Calculated properties

DFT (r2SCAN) predicts that an In atom (neighbours O at 2.12, 2.19, 2.20 and 2.33 Å; nearest metal Ga at 3.12 Å; 1.99 Å from the defect) with the most spin in its sphere at an O vacancy (charge +1; the missing O was bonded to 2 In and 1 Ga; nearest metals In at 2.0 Å, In at 3.0 Å, Ga at 3.1 Å, Ga at 3.2 Å and Ga at 3.3 Å) in amorphous oxide of In and Ga in the atomic ratio 1:1 (remark: not checked against measurements; a learned potential made the glass; this method's Ga and In couplings were 30 to 70% too small in two measured radicals; the isotropic part lacks core polarization; this form is never the stable one in HSE06) has an A_iso(¹¹⁵In) of 7301 MHz, a smallest-magnitude eigenvalue of the In-115 hyperfine matrix of 7207 MHz, a principal value of A(¹¹⁵In) with the second-largest magnitude of 7215 MHz and a ¹¹⁵In A-tensor principal value (largest by absolute value) of 7482 MHz.
LAK on r2SCAN geometries gives an In atom (neighbours O at 2.01, 2.06, 2.13 and 2.13 Å; nearest metal In at 3.17 Å; 2.3 Å from the defect) at an O vacancy (charge +1; the missing O was bonded to 2 In and 1 Zn; nearest metals Zn at 1.9 Å, In at 2.3 Å, In at 2.5 Å, Ga at 3.1 Å and Ga at 3.8 Å) in low-density amorphous structure of InGaZnO4 at 5.24 grams per cubic centimetre (remark: not checked against measurements; a learned potential made the glass; the isotropic part lacks core polarization; this form is never the stable one in HSE06) an A_iso(¹¹⁵In) of 269 MHz, a smallest-magnitude eigenvalue of the In-115 hyperfine matrix of 260 MHz, a principal value of A(¹¹⁵In) with the second-largest magnitude of 260 MHz and a ¹¹⁵In A-tensor principal value (largest by absolute value) of 286 MHz.
DFT (r2SCAN) predicts that an In atom (neighbours O at 2.05, 2.11, 2.21 and 2.27 Å; nearest metal Zn at 2.79 Å; 2.06 Å from the defect) with the most spin in its sphere at an O vacancy (charge +1; the missing O was bonded to 2 In and 2 Zn; nearest metals Zn at 1.7 Å, In at 2.1 Å, Zn at 2.3 Å, In at 2.4 Å and In at 3.8 Å) in amorphous oxide with a metal composition of In:Ga:Zn = 3:1:1 (remark: not checked against measurements; a learned potential made the glass; it may ionize in a larger cell; this method's Ga and In couplings were 30 to 70% too small in two measured radicals; the isotropic part lacks core polarization; this form is never the stable one in HSE06) has an A_iso(¹¹⁵In) of 2434 MHz, a smallest-magnitude eigenvalue of the In-115 hyperfine matrix of 2375 MHz, a principal value of A(¹¹⁵In) with the second-largest magnitude of 2376 MHz and a ¹¹⁵In A-tensor principal value (largest by absolute value) of 2552 MHz.
DFT (r2SCAN) gives an In atom (neighbours O at 2.07, 2.12, 2.14, 2.19 and 2.24 Å; nearest metal Zn at 3.04 Å; 3.31 Å from the defect) at interstitial H (charge 0; as H on metal; nearest metals Zn at 1.7 Å, Zn at 1.8 Å, Zn at 2.5 Å, Zn at 3.1 Å and In at 3.3 Å) in amorphous oxide of In and Zn in the atomic ratio 1:2 (remark: a learned potential made the glass; the structure isn't a minimum in HSE06; this method's Ga and In couplings were 30 to 70% too small in two measured radicals; the isotropic part lacks core polarization; this form is never the stable one in HSE06) an A_iso(¹¹⁵In) of -50.6 MHz, a smallest-magnitude eigenvalue of the In-115 hyperfine matrix of -49.7 MHz, a principal value of A(¹¹⁵In) with the second-largest magnitude of -50.3 MHz and a ¹¹⁵In A-tensor principal value (largest by absolute value) of -51.8 MHz.
LAK on r2SCAN geometries gives an In atom (neighbours O at 2.01, 2.04, 2.12 and 2.14 Å; nearest metal Zn at 2.90 Å; 4.53 Å from the defect) at an O vacancy (charge +1; the missing O was bonded to 1 In, 1 Ga and 2 Zn; nearest metals Ga at 1.8 Å, In at 2.3 Å, Zn at 2.3 Å, Zn at 2.5 Å and Zn at 3.4 Å) in amorphous oxide with a metal composition of In:Ga:Zn = 4:1:1 (remark: not checked against measurements; a learned potential made the glass; it may ionize in a larger cell; the isotropic part lacks core polarization; this form is never the stable one in HSE06) an A_iso(¹¹⁵In) of 93.0 MHz, a smallest-magnitude eigenvalue of the In-115 hyperfine matrix of 90.0 MHz, a principal value of A(¹¹⁵In) with the second-largest magnitude of 90.0 MHz and a ¹¹⁵In A-tensor principal value (largest by absolute value) of 99.0 MHz.
DFT (r2SCAN) predicts that an In atom (neighbours O at 2.00, 2.09, 2.10 and 2.11 Å; nearest metal Zn at 3.15 Å; 2.5 Å from the defect) at an O vacancy (charge +1; the missing O was bonded to 1 In, 1 Ga and 2 Zn; nearest metals Ga at 1.8 Å, Zn at 2.2 Å, In at 2.5 Å, Zn at 2.6 Å and Zn at 3.2 Å) in amorphous oxide with a metal composition of In:Ga:Zn = 1:1:4 (remark: not checked against measurements; a learned potential made the glass; this method's Ga and In couplings were 30 to 70% too small in two measured radicals; the isotropic part lacks core polarization; this form is never the stable one in HSE06) has an A_iso(¹¹⁵In) of 49.4 MHz, a smallest-magnitude eigenvalue of the In-115 hyperfine matrix of 45.6 MHz, a principal value of A(¹¹⁵In) with the second-largest magnitude of 46.9 MHz and a ¹¹⁵In A-tensor principal value (largest by absolute value) of 55.7 MHz.
LAK on r2SCAN geometries gives an In atom (neighbours O at 2.09, 2.11 and 2.12 Å; nearest metal Zn at 3.13 Å; 2.4 Å from the defect) with the most spin in its sphere at an O vacancy (charge +1; the missing O was bonded to 1 In and 3 Zn; nearest metals Zn at 1.9 Å, Zn at 2.4 Å, In at 2.4 Å, Zn at 2.5 Å and In at 3.3 Å) in amorphous oxide of In and Zn in the atomic ratio 2:1 (remark: not checked against measurements; a learned potential made the glass; the isotropic part lacks core polarization; this form is never the stable one in HSE06) an A_iso(¹¹⁵In) of 4113 MHz, a smallest-magnitude eigenvalue of the In-115 hyperfine matrix of 4011 MHz, a principal value of A(¹¹⁵In) with the second-largest magnitude of 4015 MHz and a ¹¹⁵In A-tensor principal value (largest by absolute value) of 4313 MHz.
DFT (r2SCAN) predicts that an In atom (neighbours O at 2.09, 2.10, 2.11, 2.17 and 2.21 Å; nearest metal Zn at 2.93 Å; 4.61 Å from the defect) at interstitial H (charge 0; as H on metal; nearest metals Zn at 1.7 Å, Zn at 1.8 Å, Zn at 2.9 Å, Zn at 3.2 Å and Zn at 3.2 Å) in amorphous oxide of In and Zn in the atomic ratio 1:5 (remark: a learned potential made the glass; this method's Ga and In couplings were 30 to 70% too small in two measured radicals; the isotropic part lacks core polarization; this form is never the stable one in HSE06) has an A_iso(¹¹⁵In) of -47.2 MHz, a smallest-magnitude eigenvalue of the In-115 hyperfine matrix of -43.7 MHz, a principal value of A(¹¹⁵In) with the second-largest magnitude of -48.4 MHz and a ¹¹⁵In A-tensor principal value (largest by absolute value) of -49.6 MHz.
LAK on r2SCAN geometries gives an In atom (neighbours O at 2.09, 2.14, 2.19, 2.22, 2.23 and 2.25 Å; nearest metal Zn at 3.00 Å; 5.55 Å from the defect) at an O vacancy (charge +1; the missing O was bonded to 2 In and 2 Zn; nearest metals Zn at 2.0 Å, In at 2.0 Å, In at 2.1 Å, Zn at 2.2 Å and Zn at 3.1 Å) in amorphous oxide with a metal composition of In:Ga:Zn = 5:1:6 (remark: not checked against measurements; a learned potential made the glass; it may ionize in a larger cell; the isotropic part lacks core polarization; this form is never the stable one in HSE06) an A_iso(¹¹⁵In) of 50.7 MHz, a smallest-magnitude eigenvalue of the In-115 hyperfine matrix of 49.4 MHz, a principal value of A(¹¹⁵In) with the second-largest magnitude of 49.5 MHz and a ¹¹⁵In A-tensor principal value (largest by absolute value) of 53.2 MHz.
HSE06 on r2SCAN geometries gives an In atom (neighbours O at 2.12, 2.12, 2.17 and 2.20 Å; nearest metal Zn at 3.08 Å; 1.89 Å from the defect) with the most spin in its sphere at an O vacancy (charge +1; the missing O was bonded to 1 In, 1 Ga and 1 Zn; nearest metals Ga at 1.7 Å, In at 1.9 Å, Zn at 2.0 Å, Ga at 3.2 Å and Zn at 3.5 Å) in amorphous oxide with a metal composition of In:Ga:Zn = 2:1:1 (remark: not checked against measurements; a learned potential made the glass; this method's Ga and In couplings were 30 to 70% too small in two measured radicals; the isotropic part lacks core polarization; this form is never the stable one in HSE06) an A_iso(¹¹⁵In) of 2204 MHz, a smallest-magnitude eigenvalue of the In-115 hyperfine matrix of 2130 MHz, a principal value of A(¹¹⁵In) with the second-largest magnitude of 2134 MHz and a ¹¹⁵In A-tensor principal value (largest by absolute value) of 2348 MHz.
LAK on r2SCAN geometries predicts that an In atom (neighbours O at 2.09, 2.16, 2.23, 2.25, 2.26 and 2.28 Å; nearest metal Ga at 3.09 Å; 4.36 Å from the defect) at an O vacancy (charge +1; the missing O was bonded to 1 In and 2 Ga; nearest metals Ga at 1.9 Å, In at 2.6 Å, Ga at 2.8 Å, In at 3.2 Å and Ga at 3.5 Å) in amorphous oxide with a metal composition of In:Ga:Zn = 2:3:1 (remark: not checked against measurements; a learned potential made the glass; it may ionize in a larger cell; the isotropic part lacks core polarization; this form is never the stable one in HSE06) has an A_iso(¹¹⁵In) of 140 MHz, a smallest-magnitude eigenvalue of the In-115 hyperfine matrix of 139 MHz, a principal value of A(¹¹⁵In) with the second-largest magnitude of 139 MHz and a ¹¹⁵In A-tensor principal value (largest by absolute value) of 141 MHz.
HSE06 on r2SCAN geometries gives an In atom (neighbours O at 2.08, 2.10, 2.11 and 2.13 Å; nearest metal Zn at 3.02 Å; 4.91 Å from the defect) at an O vacancy (charge +1; the missing O was bonded to 2 In and 2 Zn; nearest metals In at 1.9 Å, Zn at 2.2 Å, In at 2.3 Å, Zn at 2.6 Å and In at 3.4 Å) in amorphous oxide with a metal composition of In:Ga:Zn = 4:2:3 (remark: not checked against measurements; a learned potential made the glass; this method's Ga and In couplings were 30 to 70% too small in two measured radicals; the isotropic part lacks core polarization; this form is never the stable one in HSE06) an A_iso(¹¹⁵In) of 35.4 MHz, a smallest-magnitude eigenvalue of the In-115 hyperfine matrix of 34.5 MHz, a principal value of A(¹¹⁵In) with the second-largest magnitude of 34.6 MHz and a ¹¹⁵In A-tensor principal value (largest by absolute value) of 37.1 MHz.
LAK on r2SCAN geometries predicts that an In atom (neighbours O at 2.09, 2.11, 2.15, 2.15 and 2.31 Å; nearest metal In at 3.09 Å; 2.41 Å from the defect) at an O vacancy (charge +1; the missing O was bonded to 3 In; nearest metals In at 2.3 Å, In at 2.4 Å, In at 2.8 Å, In at 3.0 Å and In at 3.2 Å) in amorphous oxide of In and Zn in the atomic ratio 5:1 (remark: not checked against measurements; a learned potential made the glass; it may ionize in a larger cell; the isotropic part lacks core polarization; this form is never the stable one in HSE06) has an A_iso(¹¹⁵In) of 180 MHz, a smallest-magnitude eigenvalue of the In-115 hyperfine matrix of 169 MHz, a principal value of A(¹¹⁵In) with the second-largest magnitude of 170 MHz and a ¹¹⁵In A-tensor principal value (largest by absolute value) of 201 MHz.
LAK on r2SCAN geometries predicts that an In atom (neighbours O at 2.09, 2.13, 2.14, 2.18, 2.25 and 2.50 Å; nearest metal Ga at 3.04 Å; 3.87 Å from the defect) at an O vacancy (charge +1; the missing O was bonded to 1 In and 2 Ga; nearest metals Ga at 1.8 Å, Ga at 2.1 Å, In at 2.3 Å, In at 3.1 Å and In at 3.5 Å) in amorphous oxide of In and Ga in the atomic ratio 2:1 (remark: not checked against measurements; a learned potential made the glass; it may ionize in a larger cell; the isotropic part lacks core polarization; this form is never the stable one in HSE06) has an A_iso(¹¹⁵In) of 33.3 MHz, a smallest-magnitude eigenvalue of the In-115 hyperfine matrix of 33.0 MHz, a principal value of A(¹¹⁵In) with the second-largest magnitude of 33.3 MHz and a ¹¹⁵In A-tensor principal value (largest by absolute value) of 33.5 MHz.
DFT (r2SCAN) predicts that an In atom (neighbours O at 2.14, 2.15, 2.23, 2.27, 2.28 and 2.29 Å; nearest metal In at 3.16 Å; 4.65 Å from the defect) at interstitial H (charge 0; as H on metal; nearest metals In at 2.4 Å, Zn at 2.7 Å, Zn at 2.8 Å, Zn at 3.0 Å and In at 3.1 Å) in amorphous oxide with a metal composition of In:Ga:Zn = 3:1:2 (remark: a learned potential made the glass; the structure isn't a minimum in HSE06; this method's Ga and In couplings were 30 to 70% too small in two measured radicals; the isotropic part lacks core polarization; this form is never the stable one in HSE06) has an A_iso(¹¹⁵In) of 18.9 MHz, a smallest-magnitude eigenvalue of the In-115 hyperfine matrix of 15.4 MHz, a principal value of A(¹¹⁵In) with the second-largest magnitude of 15.6 MHz and a ¹¹⁵In A-tensor principal value (largest by absolute value) of 25.8 MHz.
HSE06 on r2SCAN geometries gives an In atom (neighbours O at 2.08, 2.09, 2.13, 2.33 and 2.49 Å; nearest metal In at 3.18 Å; 2.14 Å from the defect) with the most spin in its sphere at an O vacancy (charge +1; the missing O was bonded to 3 In; nearest metals In at 2.1 Å, In at 2.4 Å, In at 3.2 Å, In at 3.3 Å and Ga at 3.5 Å) in amorphous oxide with a metal composition of In:Ga:Zn = 3:2:1 (remark: not checked against measurements; a learned potential made the glass; it may ionize in a larger cell; this method's Ga and In couplings were 30 to 70% too small in two measured radicals; the isotropic part lacks core polarization; this form is never the stable one in HSE06) an A_iso(¹¹⁵In) of 2444 MHz, a smallest-magnitude eigenvalue of the In-115 hyperfine matrix of 2398 MHz, a principal value of A(¹¹⁵In) with the second-largest magnitude of 2400 MHz and a ¹¹⁵In A-tensor principal value (largest by absolute value) of 2535 MHz.
LAK on r2SCAN geometries gives an In atom (neighbours O at 2.10, 2.13, 2.16, 2.17 and 2.37 Å; nearest metal Zn at 3.14 Å; 4.16 Å from the defect) at an O vacancy (charge +1; the missing O was bonded to 3 In and 1 Zn; nearest metals Zn at 1.8 Å, In at 2.1 Å, In at 2.2 Å, In at 2.8 Å and Zn at 3.0 Å) in amorphous In-Ga-Zn oxide (In:Ga:Zn = 5:1:3) (remark: not checked against measurements; a learned potential made the glass; it may ionize in a larger cell; the isotropic part lacks core polarization; this form is never the stable one in HSE06) an A_iso(¹¹⁵In) of 137 MHz, a smallest-magnitude eigenvalue of the In-115 hyperfine matrix of 136 MHz, a principal value of A(¹¹⁵In) with the second-largest magnitude of 136 MHz and a ¹¹⁵In A-tensor principal value (largest by absolute value) of 140 MHz.
HSE06 on r2SCAN geometries predicts that an In atom (neighbours O at 2.08, 2.12, 2.14, 2.14 and 2.20 Å; nearest metal Zn at 3.24 Å; 4.13 Å from the defect) at interstitial H (charge 0; as H on metal; nearest metals Zn at 1.7 Å, Zn at 1.7 Å, Ga at 2.5 Å, Zn at 2.9 Å and In at 3.4 Å) in amorphous oxide with a metal composition of In:Ga:Zn = 1:3:6 (remark: a learned potential made the glass; the structure isn't a minimum in HSE06; this method's Ga and In couplings were 30 to 70% too small in two measured radicals; the isotropic part lacks core polarization; this form is never the stable one in HSE06) has an A_iso(¹¹⁵In) of -18.3 MHz, a smallest-magnitude eigenvalue of the In-115 hyperfine matrix of -15.4 MHz, a principal value of A(¹¹⁵In) with the second-largest magnitude of -19.6 MHz and a ¹¹⁵In A-tensor principal value (largest by absolute value) of -20.0 MHz.
DFT (r2SCAN) gives an In atom (neighbours O at 2.09, 2.11, 2.11, 2.14 and 2.22 Å; nearest metal Zn at 3.15 Å; 2.44 Å from the defect) at an O vacancy (charge +1; the missing O was bonded to 2 In, 1 Ga and 1 Zn; nearest metals In at 2.4 Å, In at 2.4 Å, Zn at 2.5 Å, Ga at 2.7 Å and Ga at 3.2 Å) in amorphous oxide with a metal composition of In:Ga:Zn = 2:1:3 (remark: not checked against measurements; a learned potential made the glass; it may ionize in a larger cell; this method's Ga and In couplings were 30 to 70% too small in two measured radicals; the isotropic part lacks core polarization; this form is never the stable one in HSE06) an A_iso(¹¹⁵In) of 180 MHz, a smallest-magnitude eigenvalue of the In-115 hyperfine matrix of 176 MHz, a principal value of A(¹¹⁵In) with the second-largest magnitude of 176 MHz and a ¹¹⁵In A-tensor principal value (largest by absolute value) of 188 MHz.
DFT (r2SCAN) predicts that an In atom (neighbours O at 2.10, 2.13, 2.14, 2.27, 2.28 and 2.29 Å; nearest metal In at 3.12 Å; 4.3 Å from the defect) at an O vacancy (charge +1; the missing O was bonded to 1 In and 2 Ga; nearest metals Ga at 1.7 Å, Ga at 2.2 Å, In at 2.2 Å, In at 3.2 Å and Ga at 3.2 Å) in amorphous In-Ga oxide (In:Ga = 3:1) (remark: not checked against measurements; a learned potential made the glass; this method's Ga and In couplings were 30 to 70% too small in two measured radicals; the isotropic part lacks core polarization; this form is never the stable one in HSE06) has an A_iso(¹¹⁵In) of 116 MHz, a smallest-magnitude eigenvalue of the In-115 hyperfine matrix of 112 MHz, a principal value of A(¹¹⁵In) with the second-largest magnitude of 112 MHz and a ¹¹⁵In A-tensor principal value (largest by absolute value) of 124 MHz.
HSE06 on r2SCAN geometries predicts that an In atom (neighbours O at 2.13, 2.14, 2.15, 2.21, 2.23 and 2.40 Å; nearest metal Zn at 3.01 Å; 3.5 Å from the defect) at an O vacancy (charge +1; the missing O was bonded to 3 In; nearest metals In at 1.9 Å, In at 2.1 Å, In at 2.7 Å, Zn at 3.0 Å and Zn at 3.3 Å) in amorphous In-Zn oxide (In:Zn = 1:1) (remark: not checked against measurements; a learned potential made the glass; this method's Ga and In couplings were 30 to 70% too small in two measured radicals; the isotropic part lacks core polarization; this form is never the stable one in HSE06) has an A_iso(¹¹⁵In) of -16.8 MHz, a smallest-magnitude eigenvalue of the In-115 hyperfine matrix of -16.4 MHz, a principal value of A(¹¹⁵In) with the second-largest magnitude of -17.0 MHz and a ¹¹⁵In A-tensor principal value (largest by absolute value) of -17.1 MHz.
HSE06 on r2SCAN geometries gives an In atom (neighbours O at 2.08, 2.09, 2.12, 2.24 and 2.29 Å; nearest metal Zn at 3.15 Å; 4.44 Å from the defect) at an O vacancy (charge +1; the missing O was bonded to 3 In and 1 Ga; nearest metals Ga at 1.8 Å, In at 2.4 Å, In at 2.4 Å, In at 2.5 Å and Ga at 3.6 Å) in amorphous oxide with a metal composition of In:Ga:Zn = 2:1:2 (remark: not checked against measurements; a learned potential made the glass; this method's Ga and In couplings were 30 to 70% too small in two measured radicals; the isotropic part lacks core polarization; this form is never the stable one in HSE06) an A_iso(¹¹⁵In) of 85.5 MHz, a smallest-magnitude eigenvalue of the In-115 hyperfine matrix of 84.3 MHz, a principal value of A(¹¹⁵In) with the second-largest magnitude of 84.9 MHz and a ¹¹⁵In A-tensor principal value (largest by absolute value) of 87.2 MHz.
HSE06 on r2SCAN geometries gives an In atom (neighbours O at 2.10, 2.13, 2.16, 2.20, 2.21 and 2.30 Å; nearest metal Zn at 2.94 Å; 3.99 Å from the defect) at interstitial H (charge 0; as H on metal; nearest metals Zn at 1.6 Å, Zn at 1.7 Å, Zn at 2.8 Å, In at 2.9 Å and Zn at 3.4 Å) in amorphous oxide of In and Zn in the atomic ratio 1:3 (remark: a learned potential made the glass; the structure isn't a minimum in HSE06; this method's Ga and In couplings were 30 to 70% too small in two measured radicals; the isotropic part lacks core polarization; this form is never the stable one in HSE06) an A_iso(¹¹⁵In) of -59.7 MHz, a smallest-magnitude eigenvalue of the In-115 hyperfine matrix of -59.3 MHz, a principal value of A(¹¹⁵In) with the second-largest magnitude of -59.7 MHz and a ¹¹⁵In A-tensor principal value (largest by absolute value) of -60.3 MHz.
DFT (r2SCAN) gives an In atom (neighbours O at 2.16, 2.16, 2.17 and 2.17 Å; nearest metal In at 3.14 Å; 1.96 Å from the defect) with the most spin in its sphere at an O vacancy (charge +1; the missing O was bonded to 3 In; nearest metals In at 2.0 Å, In at 2.1 Å, In at 2.5 Å, In at 3.4 Å and In at 3.7 Å) in amorphous In2O3 (remark: not checked against measurements; a learned potential made the glass; this method's Ga and In couplings were 30 to 70% too small in two measured radicals; the isotropic part lacks core polarization; this form is never the stable one in HSE06) an A_iso(¹¹⁵In) of 1919 MHz, a smallest-magnitude eigenvalue of the In-115 hyperfine matrix of 1853 MHz, a principal value of A(¹¹⁵In) with the second-largest magnitude of 1855 MHz and a ¹¹⁵In A-tensor principal value (largest by absolute value) of 2051 MHz.